Simulation summary

With r2SCAN+SOC, we obtain for Na3TeO3F3 (space group R3, no. 146) a valence spin splitting of 0.00 meV and a conduction spin splitting of 0.00 meV.
Calculations on RhSiTe (space group P21/c, no. 14) with r2SCAN+SOC yield a valence spin splitting of 0.00 meV, a valence spin splitting coefficient α of 0.00 eV Å, a conduction spin splitting of 0.00 meV and a conduction spin splitting coefficient α of 0.00 eV Å.
Calculations on C20H12Cl4N2O2 (space group P-1, no. 2) with r2SCAN+SOC yield a valence spin splitting of 0.00 meV, a valence spin splitting coefficient α of 0.00 eV Å, a conduction spin splitting of 0.00 meV and a conduction spin splitting coefficient α of 0.00 eV Å.
With r2SCAN+SOC, we obtain for YSbO4 (space group C2/c, no. 15) a valence spin splitting of 0.00 meV, a valence spin splitting coefficient α of 0.00 eV Å, a conduction spin splitting of 0.00 meV and a conduction spin splitting coefficient α of 0.00 eV Å.
With r2SCAN+SOC, we obtain for LaCl2F (space group C2/c, no. 15) a valence spin splitting of 0.00 meV, a valence spin splitting coefficient α of 0.00 eV Å, a conduction spin splitting of 0.00 meV and a conduction spin splitting coefficient α of 0.00 eV Å.
Calculations on KAgO2 (space group Pmmm, no. 47) with r2SCAN+SOC yield a valence spin splitting of 0.00 meV, a valence spin splitting coefficient α of 0.00 eV Å, a conduction spin splitting of 0.00 meV and a conduction spin splitting coefficient α of 0.00 eV Å.
Calculations on Hf3Ni3Sb4 (space group I-43d, no. 220) with r2SCAN+SOC yield a valence spin splitting of 65 meV and a conduction spin splitting of 0.00 meV.
With r2SCAN+SOC, we obtain for CdBe2Se3 (space group Fdd2) a valence spin splitting of 0.00 meV, a valence spin splitting coefficient α of 0.10 eV Å and a conduction spin splitting of 0.00 meV.
With r2SCAN+SOC, we obtain for BaSrNCl (space group R-3m, no. 166) a valence spin splitting of 0.00 meV, a valence spin splitting coefficient α of 0.00 eV Å, a conduction spin splitting of 0.00 meV and a conduction spin splitting coefficient α of 0.00 eV Å.
Calculations on Mo2TeSe3 (space group P-6m2, no. 187) with r2SCAN+SOC yield a valence spin splitting of 80 meV, a valence spin splitting coefficient α of 0.80 eV Å and a conduction spin splitting of 4 meV.
Calculations on CsMgAuSe2 (space group Cmme, no. 67) with r2SCAN+SOC yield a valence spin splitting of 0.00 meV, a valence spin splitting coefficient α of 0.00 eV Å, a conduction spin splitting of 0.00 meV and a conduction spin splitting coefficient α of 0.00 eV Å.
Calculations on C7H17NO2Si (space group P21, no. 4) with r2SCAN+SOC yield a valence spin splitting of 0.00 meV and a conduction spin splitting of 0.00 meV.
Calculations on Ag2ZnSiO4 (space group I-4, no. 82) with r2SCAN+SOC yield a valence spin splitting of 28 meV and a conduction spin splitting of 0.00 meV.
Calculations on RaVN2 (space group Cmce, no. 64) with r2SCAN+SOC yield a valence spin splitting of 0.00 meV, a valence spin splitting coefficient α of 0.00 eV Å, a conduction spin splitting of 0.00 meV and a conduction spin splitting coefficient α of 0.00 eV Å.
Calculations on CuScW2O8 (space group P-1, no. 2) with r2SCAN+SOC yield a valence spin splitting of 0.00 meV, a valence spin splitting coefficient α of 0.00 eV Å, a conduction spin splitting of 0.00 meV and a conduction spin splitting coefficient α of 0.00 eV Å.
With r2SCAN+SOC, we obtain for C4H11NO2 (space group P21/c, no. 14) a valence spin splitting of 0.00 meV, a valence spin splitting coefficient α of 0.00 eV Å, a conduction spin splitting of 0.00 meV and a conduction spin splitting coefficient α of 0.00 eV Å.
Calculations on NaIO3 (space group P63) with r2SCAN+SOC yield a valence spin splitting of 9 meV, a conduction spin splitting of 270 meV and a conduction spin splitting coefficient α of 1.0 eV Å.
With r2SCAN+SOC, we obtain for LiSr2ReO6 (space group I4/m) a valence spin splitting of 0.00 meV, a valence spin splitting coefficient α of 0.00 eV Å, a conduction spin splitting of 0.00 meV and a conduction spin splitting coefficient α of 0.00 eV Å.
With r2SCAN+SOC, we obtain for CoTeCl (space group C2/m, no. 12) a valence spin splitting of 0.00 meV, a valence spin splitting coefficient α of 0.00 eV Å, a conduction spin splitting of 0.00 meV and a conduction spin splitting coefficient α of 0.00 eV Å.
With r2SCAN+SOC, we obtain for BaAg2SiTe2S2 (space group C2, no. 5) a valence spin splitting of 4 meV, a valence spin splitting coefficient α of 0.16 eV Å, a conduction spin splitting of 2 meV and a conduction spin splitting coefficient α of 0.11 eV Å.
Calculations on AgInTiS3 (space group Cmcm, no. 63) with r2SCAN+SOC yield a valence spin splitting of 0.00 meV, a valence spin splitting coefficient α of 0.00 eV Å, a conduction spin splitting of 0.00 meV and a conduction spin splitting coefficient α of 0.00 eV Å.
Calculations on C10H10CoI (space group Cmcm, no. 63) with r2SCAN+SOC yield a valence spin splitting of 0.00 meV, a valence spin splitting coefficient α of 0.00 eV Å, a conduction spin splitting of 0.00 meV and a conduction spin splitting coefficient α of 0.00 eV Å.
Calculations on AgRhS2 (space group R-3m, no. 166) with r2SCAN+SOC yield a valence spin splitting of 0.00 meV, a valence spin splitting coefficient α of 0.00 eV Å, a conduction spin splitting of 0.00 meV and a conduction spin splitting coefficient α of 0.00 eV Å.
With r2SCAN+SOC, we obtain for CoPS (space group Pmn21, no. 31) a valence spin splitting of 13 meV and a conduction spin splitting of 0.00 meV.